First-principles data

When the reaction Si-O + HBr → Si-Br + H-O of one molecule with one Si-O bond in BPSG dielectric containing three boron and two phosphorus atoms per 14 silicon atoms (represented by Si₂₈B₆P₄O₇₅) (at one 1.61 Å bond picked as typical, with the attacked Si bonded to 4 O, and the leaving O to 2 Si at an angle of 150° to the bond) is calculated with r2SCAN+rVV10 (remark: the glass is a bond-switching model), the change in zero-point energy on forming the prereaction complex from the gas-phase molecule and the empty glass is 0.05 eV and the zero-point contribution to the energy of reaction (referenced to the isolated molecule and pristine glass) is 0.14 eV.
When the reaction Si-O + NH3 → Si-NH2 + H-O of one molecule with one Si-O bond in borosilicate glass with four B to 15 Si (modelled as Si30B8O72) (at one 1.61 Å bond picked as typical, with the attacked Si bonded to 4 O, and the leaving O to 2 Si at an angle of 153° to the bond) is calculated with r2SCAN+rVV10 (remark: the glass is a bond-switching model; other bonds change too), the change in zero-point energy on forming the prereaction complex from the gas-phase molecule and the empty glass is 0.16 eV.
We ran r2SCAN+rVV10 on the reaction Si-O + H2S → Si-SH + H-O of one molecule with one Si-O bond in fluorinated silica glass (SiOF) at 7 at.% F (simulated as Si₃₆F₈O₆₈) (at one 1.62 Å bond picked as typical, with the attacked Si bonded to 4 O, and the leaving O to 2 Si at an angle of 142° to the bond) (remark: the glass is a bond-switching model) and found that its change in zero-point energy on forming the prereaction complex from the gas-phase molecule and the empty glass is 0.05 eV, its ZPE(TS) − ZPE(free gas) − ZPE(empty glass) is 0.00 eV and its zero-point contribution to the energy of reaction (referenced to the isolated molecule and pristine glass) is 0.14 eV.
When the reaction B-N + CH3OH → B-OCH3 + H-N of one molecule with one B-N bond in amorphous SiBCN containing 8 atomic percent hydrogen (modeled as Si₂₈B₂₄N₅₄C₈H₁₀) (at one 1.45 Å bond picked for a low transition state, with the attacked B bonded to 3 N, and the leaving N to 1 H and 2 B at angles of 104° and 118° to the bond) is calculated with r2SCAN+rVV10 (remark: the glass is a bond-switching model; this glass's gap and easiest reactions may be those of defects), the change in zero-point energy on forming the prereaction complex from the gas-phase molecule and the empty glass is 0.09 eV.
We ran r2SCAN+rVV10 on the reaction Si-O + HCl → Si-Cl + H-O of one molecule with one Si-O bond in low-density amorphous SiO₂ network (at one 1.62 Å bond picked as typical, with the attacked Si bonded to 4 O, and the leaving O to 2 Si at an angle of 123° to the bond) (remark: the glass is a bond-switching model) and found that its change in zero-point energy on forming the prereaction complex from the gas-phase molecule and the empty glass is 0.04 eV and its zero-point contribution to the energy of reaction (referenced to the isolated molecule and pristine glass) is 0.14 eV.
When the reaction Si-O + CH3OH → Si-OCH3 + H-O of one molecule with one Si-O bond in OSG network (SiCOH) of composition Si₃₀C₁₀O₅₅H₃₀ with a third as many CH3 groups as silicon atoms (at one 1.62 Å bond picked for a low transition state, with the attacked Si bonded to 4 O, and the leaving O to 2 Si at an angle of 122° to the bond) is calculated with r2SCAN+rVV10 (remark: the glass is a bond-switching model), the change in zero-point energy on forming the prereaction complex from the gas-phase molecule and the empty glass is 0.04 eV and the zero-point contribution to the energy of reaction (referenced to the isolated molecule and pristine glass) is 0.07 eV.
When the reaction Al-O + H2 → Al-H + H-O of one molecule with one Al-O bond in amorphous phase of HfAl₂O₅ (at one 1.79 Å bond picked as typical, with the attacked Al bonded to 4 O, and the leaving O to 2 Al and 2 Hf at angles of 107°, 109° and 110° to the bond) is calculated with r2SCAN+rVV10 (remark: a learned potential made the glass; other bonds change too), the change in zero-point energy on forming the prereaction complex from the gas-phase molecule and the empty glass is 0.24 eV.